DFT results

[r2SCAN+U] magnesium manganese orthosilicate olivine, 300 K: single-grain lattice thermal conductivity κ_l (a axis, 100 nm grain) = 2.6 W/(m K), single-grain lattice thermal conductivity κ_l (b axis, 100 nm grain) = 5.3 W/(m K), intragrain lattice thermal conductivity along c for a grain size of 100 nm = 5.4 W/(m K)
[r2SCAN meta-GGA] LiEuP4O12 (C2/c), at 600 K: single-grain lattice thermal conductivity κ_l (a axis, 100 nm grain) = 1.5 W/(m K), single-grain lattice thermal conductivity κ_l (b axis, 100 nm grain) = 1.5 W/(m K), intragrain lattice thermal conductivity along c for a grain size of 100 nm = 1.2 W/(m K)
[r2SCAN meta-GGA] Rh3Fe2CuS8 (R3m, No. 160), 600 K: single-grain lattice thermal conductivity κ_l (a axis, 100 nm grain) = 3.0 W/(m K), single-grain lattice thermal conductivity κ_l (b axis, 100 nm grain) = 3.0 W/(m K), intragrain lattice thermal conductivity along c for a grain size of 100 nm = 2.0 W/(m K)
[r2SCAN+rVV10] AlBiO3 (R-3, No. 148), 600 K: single-grain lattice thermal conductivity κ_l (a axis, 100 nm grain) = 5.7 W/(m K), single-grain lattice thermal conductivity κ_l (b axis, 100 nm grain) = 5.7 W/(m K), intragrain lattice thermal conductivity along c for a grain size of 100 nm = 0.84 W/(m K)
[r2SCAN meta-GGA] LiAlSe2 (Pna21), at 600 K: single-grain lattice thermal conductivity κ_l (a axis, 100 nm grain) = 2.5 W/(m K), single-grain lattice thermal conductivity κ_l (b axis, 100 nm grain) = 2.2 W/(m K), intragrain lattice thermal conductivity along c for a grain size of 100 nm = 2.6 W/(m K)
[r2SCAN+rVV10] GaS2 (P-1), at 600 K: single-grain lattice thermal conductivity κ_l (a axis, 100 nm grain) = 3.9 W/(m K), single-grain lattice thermal conductivity κ_l (b axis, 100 nm grain) = 0.58 W/(m K), intragrain lattice thermal conductivity along c for a grain size of 100 nm = 2.6 W/(m K)
[r2SCAN meta-GGA] Sr2YCu2AlO7 (Ima2), at 600 K: single-grain lattice thermal conductivity κ_l (a axis, 100 nm grain) = 1.1 W/(m K), single-grain lattice thermal conductivity κ_l (b axis, 100 nm grain) = 1.8 W/(m K), intragrain lattice thermal conductivity along c for a grain size of 100 nm = 2.3 W/(m K)
[r2SCAN meta-GGA] Ru2Sb3P (Pm), at 600 K: single-grain lattice thermal conductivity κ_l (a axis, 100 nm grain) = 4.3 W/(m K), single-grain lattice thermal conductivity κ_l (b axis, 100 nm grain) = 6.2 W/(m K), intragrain lattice thermal conductivity along c for a grain size of 100 nm = 4.6 W/(m K)
[r2SCAN meta-GGA] lithium zinc orthogermanate (Pc, No. 7), 600 K: single-grain lattice thermal conductivity κ_l (a axis, 100 nm grain) = 4.7 W/(m K), single-grain lattice thermal conductivity κ_l (b axis, 100 nm grain) = 3.8 W/(m K), intragrain lattice thermal conductivity along c for a grain size of 100 nm = 4.1 W/(m K)
[r2SCAN meta-GGA] MoGdO4F (P21/c, No. 14), 600 K: single-grain lattice thermal conductivity κ_l (a axis, 100 nm grain) = 1.1 W/(m K), single-grain lattice thermal conductivity κ_l (b axis, 100 nm grain) = 1.1 W/(m K), intragrain lattice thermal conductivity along c for a grain size of 100 nm = 1.3 W/(m K)
[r2SCAN+U] VNbMnO6 (Cm, No. 8), 300 K: single-grain lattice thermal conductivity κ_l (a axis, 100 nm grain) = 1.7 W/(m K), single-grain lattice thermal conductivity κ_l (b axis, 100 nm grain) = 3.1 W/(m K), intragrain lattice thermal conductivity along c for a grain size of 100 nm = 1.6 W/(m K)
[r2SCAN meta-GGA] CuSiAsS (R3m, No. 160), 300 K: single-grain lattice thermal conductivity κ_l (a axis, 100 nm grain) = 7.9 W/(m K), single-grain lattice thermal conductivity κ_l (b axis, 100 nm grain) = 7.9 W/(m K), intragrain lattice thermal conductivity along c for a grain size of 100 nm = 3.8 W/(m K)
[r2SCAN meta-GGA] Cu2ZnTiS4 (I-42m), at 300 K: single-grain lattice thermal conductivity κ_l (a axis, 100 nm grain) = 3.0 W/(m K), single-grain lattice thermal conductivity κ_l (b axis, 100 nm grain) = 3.0 W/(m K), intragrain lattice thermal conductivity along c for a grain size of 100 nm = 2.7 W/(m K)
[r2SCAN meta-GGA] MgBa2O3 (C2/c, No. 15), 300 K: single-grain lattice thermal conductivity κ_l (a axis, 100 nm grain) = 1.7 W/(m K), single-grain lattice thermal conductivity κ_l (b axis, 100 nm grain) = 1.4 W/(m K), intragrain lattice thermal conductivity along c for a grain size of 100 nm = 1.8 W/(m K)
[r2SCAN+rVV10] potassium tetrathiophosphate (Pnma, No. 62), 300 K: single-grain lattice thermal conductivity κ_l (a axis, 100 nm grain) = 0.53 W/(m K), single-grain lattice thermal conductivity κ_l (b axis, 100 nm grain) = 0.67 W/(m K), intragrain lattice thermal conductivity along c for a grain size of 100 nm = 0.47 W/(m K)
[r2SCAN+U] CrFeO3 (R-3, No. 148), 600 K: single-grain lattice thermal conductivity κ_l (a axis, 100 nm grain) = 5.4 W/(m K), single-grain lattice thermal conductivity κ_l (b axis, 100 nm grain) = 5.4 W/(m K), intragrain lattice thermal conductivity along c for a grain size of 100 nm = 5.0 W/(m K)
[r2SCAN meta-GGA] GaCu2LaSr2O7 (Ima2, No. 46), 600 K: single-grain lattice thermal conductivity κ_l (a axis, 100 nm grain) = 1.3 W/(m K), single-grain lattice thermal conductivity κ_l (b axis, 100 nm grain) = 1.6 W/(m K), intragrain lattice thermal conductivity along c for a grain size of 100 nm = 2.0 W/(m K)
[r2SCAN meta-GGA] ordered Mg0.5Zn0.5O (P3m1, No. 156), 600 K: single-grain lattice thermal conductivity κ_l (a axis, 100 nm grain) = 4.6 W/(m K), single-grain lattice thermal conductivity κ_l (b axis, 100 nm grain) = 4.6 W/(m K), intragrain lattice thermal conductivity along c for a grain size of 100 nm = 2.9 W/(m K)
[r2SCAN meta-GGA] RuGaF6 (R-3, No. 148), 600 K: single-grain lattice thermal conductivity κ_l (a axis, 100 nm grain) = 4.5 W/(m K), single-grain lattice thermal conductivity κ_l (b axis, 100 nm grain) = 4.5 W/(m K), intragrain lattice thermal conductivity along c for a grain size of 100 nm = 6.2 W/(m K)
[r2SCAN meta-GGA] BaMo2O4(PO4)2 (P21/c), at 300 K: single-grain lattice thermal conductivity κ_l (a axis, 100 nm grain) = 2.7 W/(m K), single-grain lattice thermal conductivity κ_l (b axis, 100 nm grain) = 1.5 W/(m K), intragrain lattice thermal conductivity along c for a grain size of 100 nm = 1.4 W/(m K)
[r2SCAN meta-GGA] Al4CON2 (I-42m, No. 121), 600 K: single-grain lattice thermal conductivity κ_l (a axis, 100 nm grain) = 26 W/(m K), single-grain lattice thermal conductivity κ_l (b axis, 100 nm grain) = 26 W/(m K), intragrain lattice thermal conductivity along c for a grain size of 100 nm = 25 W/(m K)
[r2SCAN meta-GGA] α-neodymium metaborate, 300 K: single-grain lattice thermal conductivity κ_l (a axis, 100 nm grain) = 5.8 W/(m K), single-grain lattice thermal conductivity κ_l (b axis, 100 nm grain) = 2.7 W/(m K), intragrain lattice thermal conductivity along c for a grain size of 100 nm = 3.1 W/(m K)
[r2SCAN+U] Ti3Na2Cl8 (C2/m, No. 12), 300 K: single-grain lattice thermal conductivity κ_l (a axis, 100 nm grain) = 1.6 W/(m K), single-grain lattice thermal conductivity κ_l (b axis, 100 nm grain) = 1.6 W/(m K), intragrain lattice thermal conductivity along c for a grain size of 100 nm = 1.2 W/(m K)
[r2SCAN+U] VO2 (I4/m), at 600 K: single-grain lattice thermal conductivity κ_l (a axis, 100 nm grain) = 2.7 W/(m K), single-grain lattice thermal conductivity κ_l (b axis, 100 nm grain) = 2.7 W/(m K), intragrain lattice thermal conductivity along c for a grain size of 100 nm = 7.0 W/(m K)